Simulation summary

## the gas-phase dissociative ionization e⁻ + RhF2(OH) → RhF(OH) + F⁺ + 2 e⁻
r2SCAN-D4//ωB97X-D3(BJ) results
remark: not checked against measurements
thermochemical threshold energy at 0 K: 21.06 eV

## ionizing electron collision that splits a free LiCl molecule to give Cl + Li⁺ + 2e
CCSD(T)//ωB97X-D3(BJ) results
remark: not checked against measurements
thermochemical threshold energy at 0 K: 10.16 eV

## gas-phase ion-pair formation e⁻ + ZrCpH3 → ZrH3⁺ + Cp⁻ + e⁻
ωB97M-V//ωB97X-D3(BJ) results
remark: not checked against measurements
thermochemical threshold energy at 0 K: 10.31 eV

## the gas-phase dissociative ionization e⁻ + ZrOBr → ZrO + Br⁺ + 2 e⁻
B2GP-PLYP-D3(BJ)//ωB97X-D3(BJ) results
remark: not checked against measurements; a ground state's spin is unsure
thermochemical threshold energy at 0 K: 15.91 eV

## dissociative electron capture by gaseous SiFClBr<sub>2</sub> to give SiClBr<sub>2</sub>⁻ and atomic fluorine
B2GP-PLYP-D3(BJ)//ωB97X-D3(BJ) results
remark: not checked against measurements
thermochemical threshold energy at 0 K: 3.40 eV

## gas-phase dissociative electron attachment e⁻ + i-C4H10 → iBu⁻ + H, parent molecule: isobutane
CCSD(T)//ωB97X-D3(BJ) results
remark: not checked against measurements
thermochemical threshold energy at 0 K: 4.21 eV

## gas-phase dissociative electron attachment e⁻ + YH(OMe)2 → Y(OMe)2 + H⁻
B2GP-PLYP-D3(BJ)//ωB97X-D3(BJ) results
remark: not checked against measurements
thermochemical threshold energy at 0 K: 2.29 eV

## dissociative ionization of gaseous ScCl<sub>3</sub>(AsH<sub>3</sub>) into ScCl<sub>2</sub>(AsH<sub>3</sub>) + Cl⁺ + 2 e⁻ by electron impact
ωB97M-V//ωB97X-D3(BJ) results
remark: not checked against measurements
thermochemical threshold energy at 0 K: 18.15 eV

## the gas-phase ion-pair formation e⁻ + SiH3(OSiMe3) → SiH3⁻ + OSiMe3⁺ (rearranged) + e⁻
r2SCAN-D4//ωB97X-D3(BJ) results
remark: not checked against measurements
thermochemical threshold energy at 0 K: 10.03 eV

## the gas-phase dissociative ionization e⁻ + SnMe(CF3) → SnMe⁺ + CF3 + 2 e⁻
ωB97M-V//ωB97X-D3(BJ) results
remark: not checked against measurements
thermochemical threshold energy at 0 K: 9.25 eV

## gas-phase dissociative electron attachment e⁻ + CF2=CFCH=CH2 → CH2CHCFCF⁻ + F, parent molecule: 1,1,2-trifluoro-1,3-butadiene
B2GP-PLYP-D3(BJ)//ωB97X-D3(BJ) results
remark: not checked against measurements
thermochemical threshold energy at 0 K: 3.15 eV

## electron-impact fragmentation of TaOI<sub>2</sub> gas into the cation TaI<sub>2</sub>⁺ and the atomic anion O⁻
B2GP-PLYP-D3(BJ)//ωB97X-D3(BJ) results
remark: not checked against measurements
thermochemical threshold energy at 0 K: 14.16 eV

## gas-phase ion-pair formation e⁻ + Hf(SiMe3)(OMe)3 → Hf(SiMe3)(OMe)2⁺ + OCH3⁻ + e⁻
r2SCAN-D4//ωB97X-D3(BJ) results
remark: not checked against measurements
thermochemical threshold energy at 0 K: 9.52 eV

## gas-phase dissociative ionization e⁻ + ZnCl(OtBu) → Zn(OtBu)⁺ + Cl + 2 e⁻
ωB97M-V//ωB97X-D3(BJ) results
remark: not checked against measurements
thermochemical threshold energy at 0 K: 12.53 eV

## gas-phase dissociative electron attachment e⁻ + Ti(NH2)3(NMe2) → Ti(NH2)2(NMe2) + NH2⁻
PBE0-D3(BJ)//ωB97X-D3(BJ) results
remark: not checked against measurements
thermochemical threshold energy at 0 K: 3.03 eV

## gas-phase dissociative electron attachment e⁻ + AsH2(OiPr) → AsH2⁻ + OiPr
ωB97M-V//ωB97X-D3(BJ) results
remark: not checked against measurements
thermochemical threshold energy at 0 K: 1.63 eV

## gas-phase dissociative ionization e⁻ + SiF4(py) → SiF4 + pyridine⁺ + 2 e⁻, py: pyridine
PBE0-D3(BJ)//ωB97X-D3(BJ) results
remark: not checked against measurements
thermochemical threshold energy at 0 K: 9.34 eV

## gas-phase dissociative ionization e⁻ + MgCl(OSiMe3) → Mg(OSiMe3) + Cl⁺ + 2 e⁻
B2GP-PLYP-D3(BJ)//ωB97X-D3(BJ) results
remark: not checked against measurements
thermochemical threshold energy at 0 K: 17.59 eV

## gas-phase EI fragmentation CH<sub>2</sub>ClI + e⁻ → [CH<sub>2</sub>I]⁺ + Cl + 2e⁻
PBE0-D3(BJ)//ωB97X-D3(BJ) results
thermochemical threshold energy at 0 K: 11.79 eV

## reaction ZrOI(g) + e⁻ → ZrI(g) + O⁻(g)
B2GP-PLYP-D3(BJ)//ωB97X-D3(BJ) results
remark: not checked against measurements; a ground state's spin is unsure
thermochemical threshold energy at 0 K: 6.65 eV

## gas-phase dissociative electron attachment e⁻ + GaCl2(NEt2) → GaCl2 + NEt2⁻
r2SCAN-D4//ωB97X-D3(BJ) results
remark: not checked against measurements
thermochemical threshold energy at 0 K: 2.27 eV

## the gas-phase dissociative ionization e⁻ + Co(C2Me2)(CO)(NO) → Co(CO)(NO) + MeC≡CMe⁺ + 2 e⁻, C2Me2: 2-butyne
r2SCAN-D4//ωB97X-D3(BJ) results
remark: not checked against measurements
thermochemical threshold energy at 0 K: 11.16 eV

## reaction PtOF<sub>2</sub>(g) + e⁻ → PtOF(g) + F⁻(g)
B2GP-PLYP-D3(BJ)//ωB97X-D3(BJ) results
remark: not checked against measurements; a ground state's spin is unsure
thermochemical threshold energy at 0 K: -0.78 eV

## the gas-phase dissociative ionization e⁻ + GaMe2(vinyl) → GaMe2 + C2H3⁺ + 2 e⁻
PBE0-D3(BJ)//ωB97X-D3(BJ) results
remark: not checked against measurements
thermochemical threshold energy at 0 K: 12.19 eV

## gas-phase dissociative ionization e⁻ + Ru(chd)(CO)3 → Ru(chd)(CO)2⁺ + CO + 2 e⁻, chd: 1,3-cyclohexadiene
ωB97M-V//ωB97X-D3(BJ) results
remark: not checked against measurements; far from the other functionals
thermochemical threshold energy at 0 K: 8.31 eV

## gas-phase dissociative ionization e⁻ + MoO2Cl2(SMe2) → MoOCl2(SMe2)⁺ + O + 2 e⁻
r2SCAN-D4//ωB97X-D3(BJ) results
remark: not checked against measurements
thermochemical threshold energy at 0 K: 12.83 eV

## gas-phase dissociative ionization e⁻ + Hf(MeCp)2 → Hf(MeCp) + MeCp⁺ + 2 e⁻
B2GP-PLYP-D3(BJ)//ωB97X-D3(BJ) results
remark: not checked against measurements; a ground state's spin is unsure; spin-contaminated
thermochemical threshold energy at 0 K: 12.61 eV

## gas-phase EI fragmentation RuO<sub>2</sub>(OH) + e⁻ → [RuO(OH)]⁺ + O + 2e⁻
PBE0-D3(BJ)//ωB97X-D3(BJ) results
remark: not checked against measurements
thermochemical threshold energy at 0 K: 13.08 eV

## gas-phase dissociative electron attachment e⁻ + ZrMeF → ZrMe⁻ + F
PBE0-D3(BJ)//ωB97X-D3(BJ) results
remark: not checked against measurements; a ground state's spin is unsure
thermochemical threshold energy at 0 K: 6.01 eV

## the gas-phase dissociative electron attachment e⁻ + NbCl5(CO) → NbCl4(CO) + Cl⁻
ωB97M-V//ωB97X-D3(BJ) results
remark: not checked against measurements
thermochemical threshold energy at 0 K: -0.89 eV

## gas-phase DEA channel MnH(CO)<sub>5</sub> + e⁻ → MnH(CO)<sub>4</sub>⁻ + CO
ωB97M-V//ωB97X-D3(BJ) results
remark: not checked against measurements
thermochemical threshold energy at 0 K: -0.25 eV

## dissociative ionization of gaseous SiHClI<sub>2</sub> into SiHI<sub>2</sub> + Cl⁺ + 2 e⁻ by electron impact
CCSD(T)//ωB97X-D3(BJ) results
remark: not checked against measurements
thermochemical threshold energy at 0 K: 17.34 eV